DFT results

transition-state theory on ωB97M-V//r²SCAN+rVV10 gives the reaction O-H* + Ru(EtCp)2 → O-Ru(EtCp)* + EtCpH (Ru(EtCp)2 = bis(ethylcyclopentadienyl)ruthenium) on amine-functionalized monoclinic HfO$_2$(001) bearing 3.8 bridging NH$_2$ and 3.8 bridging OH groups per square nanometer (1.06 nm² cell, gas at 10 Pa) (remark: r2SCAN+rVV10 missed its lab check on sticking probabilities; a higher saddle may lie on the way; crowded by its periodic images; the slab has a lower form) a log₁₀ of the net reaction rate per surface site (s⁻¹) at 150 °C, side reactions ignored of -19.1, a log₁₀ of the net reaction rate per surface site (s⁻¹) at 250 °C, side reactions ignored of -15.6, a log₁₀ of the net reaction rate per surface site (s⁻¹) at 350 °C, side reactions ignored of -13.2 and a log₁₀ of the net reaction rate per surface site (s⁻¹) at 450 °C, side reactions ignored of -11.5.
transition-state theory on rev-vdW-DF2//r²SCAN+rVV10 predicts that the reaction Mo(CO)3(cht·H)* + H2 → Mo(CO)2(cht·H)(H2)* + CO on amorphous WO3 with 4.1 OH per nm² (a model of tungsten's native oxide), carrying the product of O-H* + Mo(cht)(CO)3 → O-Mo(CO)3(cht·H)* (1.46 nm² cell, gas at 10 Pa) (remark: not checked against measurements; one patch of a glass that a learned potential made; the precursor's own reaction is doubtful; with estimated vibrations) has a log₁₀ of the net reaction rate per surface site (s⁻¹) at 150 °C, side reactions ignored of -12.6, a log₁₀ of the net reaction rate per surface site (s⁻¹) at 250 °C, side reactions ignored of -9.3, a log₁₀ of the net reaction rate per surface site (s⁻¹) at 350 °C, side reactions ignored of -7.1 and a log₁₀ of the net reaction rate per surface site (s⁻¹) at 450 °C, side reactions ignored of -5.5.
transition-state theory on rev-vdW-DF2//r²SCAN+rVV10 predicts that the reaction C2H5* → C2H4 + H* at a full inhibitor layer of iodoethane (bound by EtI → C2H5* + I*; 1.7 per nm²) on bare (100) face of TiN (1.78 nm² cell) (remark: r2SCAN+rVV10 missed its lab check on layers' densities and losses; the loss may only thin the layer) has a log₁₀ of the net reaction rate per surface site (s⁻¹) at 150 °C, side reactions ignored of -0.3, a log₁₀ of the net reaction rate per surface site (s⁻¹) at 250 °C, side reactions ignored of 2.5, a log₁₀ of the net reaction rate per surface site (s⁻¹) at 350 °C, side reactions ignored of 4.2 and a log₁₀ of the net reaction rate per surface site (s⁻¹) at 450 °C, side reactions ignored of 5.5.
transition-state theory on rev-vdW-DF2//r²SCAN+rVV10 predicts that the reaction [C5H4N]* + Ru(tmm)(CO)3 → [C5H4N]Ru(tmm)(CO)2* + CO (Ru(tmm)(CO)3 = tricarbonyl(trimethylenemethane)ruthenium) at a full inhibitor layer of pyridine (bound by pyridine → C5H4N* + ½ H2; 4.7 per nm²) on clean (110) facet of W (1.48 nm² cell, gas at 10 Pa) (remark: not checked against measurements; from a constrained structure, not a true saddle; other bonds change too; the final products' energy is unknown; with estimated vibrations) has a log₁₀ of the net reaction rate per surface site (s⁻¹) at 150 °C, side reactions ignored of -32.9.
transition-state theory on optB88-vdW//r²SCAN+rVV10 gives the reaction Ru(tmm)(CO)3 → Ru(tmm)(CO)2* + CO (Ru(tmm)(CO)3 = tricarbonyl(trimethylenemethane)ruthenium) at a full inhibitor layer of (dimethylamino)trimethylsilane (bound by SiMe3(NMe2) + H* → SiC3H9* + C2H7N; 2.7 per nm²) on amorphous MoO$_3$, OH coverage 4.1 nm⁻² (native MoOx model) (1.46 nm² cell, gas at 10 Pa) (remark: not checked against measurements; one patch of a glass that a learned potential made; with estimated vibrations) a log₁₀ of the net reaction rate per surface site (s⁻¹) at 250 °C, side reactions ignored of -12.6 and a log₁₀ of the net reaction rate per surface site (s⁻¹) at 350 °C, side reactions ignored of -10.5.
transition-state theory on r²SCAN+rVV10 predicts that the reaction Hf(NMe2)4 → Hf(NMe2)3* + NMe2* (Hf(NMe2)4 = tetrakis(dimethylamido)hafnium) at a full inhibitor layer of pentanenitrile (bound by BuCN → C5H8N* + ½ H2; 2.5 per nm²) on bare Ru(0001) (1.57 nm² cell, gas at 10 Pa) (remark: not checked against measurements; an unconfirmed saddle; the inhibitors move aside, over an unknown barrier; the product can fall back, so it assumes a further step that takes 1 s; with estimated vibrations) has a log₁₀ of the net reaction rate per surface site (s⁻¹) at 150 °C, side reactions ignored of -20.8, a log₁₀ of the net reaction rate per surface site (s⁻¹) at 250 °C, side reactions ignored of -20.7 and a log₁₀ of the net reaction rate per surface site (s⁻¹) at 350 °C, side reactions ignored of -20.6.
transition-state theory on r²SCAN+rVV10 predicts that the reaction Ta(NtBu)(NMe2)3 → C10H26N4Ta* + H* (by C-H scission; Ta(NtBu)(NMe2)3 = (tert-butylimido)tris(dimethylamido)tantalum) at a full inhibitor layer of butanethiol (bound by BuSH → C4H9S* + ½ H2; 6.1 per nm²), less one molecule per cell, on bare Cu(111) (1.48 nm² cell, gas at 10 Pa) (remark: not checked against measurements; a product has no bond to the surface, and might desorb; a surface atom is drawn up, over an unknown barrier; an unconfirmed saddle; assumes that the H is carried off; its electronic state is in doubt; with estimated vibrations) has a log₁₀ of the net reaction rate per surface site (s⁻¹) at 150 °C, side reactions ignored of -32.4, a log₁₀ of the net reaction rate per surface site (s⁻¹) at 250 °C, side reactions ignored of -27.2 and a log₁₀ of the net reaction rate per surface site (s⁻¹) at 350 °C, side reactions ignored of -23.6.
transition-state theory on optB88-vdW//r²SCAN+rVV10 predicts that the reaction N-H* + Ru(EtCp)2 → N-Ru(EtCp)* + EtCpH (Ru(EtCp)2 = bis(ethylcyclopentadienyl)ruthenium) at a full inhibitor layer of (3-aminopropyl)triethoxysilane (bound by APTES → SiC9H22NO3* + H*; 1.7 per nm²), less one molecule per cell, on amorphous Si$_3$N$_4$ surface with 4.3 NH$_2$ nm⁻² and 4.3 NH nm⁻² (1.16 nm² cell, gas at 10 Pa) (remark: not checked against measurements; an unconfirmed saddle; its edge-sharing tetrahedra may be unusually reactive; one patch of a glass that a learned potential made; the separated products may be too high; the slab has a lower form; with estimated vibrations) has a log₁₀ of the net reaction rate per surface site (s⁻¹) at 150 °C, side reactions ignored of -19.0, a log₁₀ of the net reaction rate per surface site (s⁻¹) at 250 °C, side reactions ignored of -12.6 and a log₁₀ of the net reaction rate per surface site (s⁻¹) at 350 °C, side reactions ignored of -10.0.